Ge3Si2 (R3m) by Tersoff (force field) → volume 21.5 Å^3/atom
MoSSe (P-6m2), -2.4% uniaxial strain along [1-100], other dimensions held by GW (G0W0 from PBEsol) → theoretical min. direct gap 1.536 eV
defect pyrochlore AgTaO3 by PBE → density 7.669 g/cc, average distance from each atom to its closest neighbor 2.127 Å, unit-cell parameter a 10.53 Å, mean bond length between the Ta site and its 6 nearest neighbours 1.989 Å [observed: AgTaO3 (perovskite type): density = 9.244 g/cm³ (X-ray cell volume)]
HfNb4C5 (R-3m) by PBE → density of states within about 0.2 eV of the Fermi energy 0.259 states/eV per atom
Pb8S7Se (P2/m), +1.5% (001) biaxial strain, out-of-plane dimension fixed by PBEsol → theoretical band-gap energy 0.20 eV
LaTiAl2O6 (R32) by PBE → volume 10.5 Å^3/atom
HfZr3C2N2 (Cm), -3% biaxial strain in the (001) plane by LDA → volume 11.4 Å^3/atom
ZrPtS4 (P3m1) by HSE06@PBE → theoretical band-gap energy 1.21 eV
CdSc2SnO6 (P-6m2) by LDA → elastic stiffness c44 48.25 GPa, VRH Poisson's ratio 0.402, aggregate compressional wave velocity V_P 5.928 km s⁻¹, polycrystalline shear wave velocity 2.405 km s⁻¹, Debye temperature from elastic wave velocities 348.0 K
MgZnSi2N4 (P21), [100] axis strained by +1.6%, remaining dimensions unchanged by PBEsol → electron effective mass 0.34 m0
Mg4S3Te (P3m1) by PBEsol+D3 → bulk elastic modulus 53 GPa
Mn2SSe (P3m1), (10-10) in-plane biaxial strain of -0.8% by PBEsol (remark: not the ground state) → density of states within about 0.2 eV of the Fermi energy 0.451 states/eV per atom, mean Fermi speed 1.809 10⁵ m/s, spin polarization near E_F -40.34 %, max. atomic spin moment m_s 4.203 Bohr magnetons, ΔE vs. the undeformed cell 0.762 meV/atom, mean in-plane stress σ_∥ (positive = tensile) -0.482 GPa
Y2Pd8GaAl (Cmmm) by PBEsol → formation energy from the elements -0.81 eV/atom
tetragonal CsPb2Br5 by r²SCAN (remark: doubtful: it includes the strain energy of another functional's geometry) → formation energy from the elements -1.47 eV/atom
MgZn3O4 (Cm), (100) in-plane biaxial strain of +1.2% by MACE-MPA-0 (machine-learned potential) (remark: without LO-TO splitting) → maximum zone-center phonon frequency (no LO-TO splitting) 498 cm⁻¹
NiCuIn4 (I422) by MACE-MPA-0 (machine-learned potential) (remark: without LO-TO splitting) → maximum zone-center phonon frequency (no LO-TO splitting) 174 cm⁻¹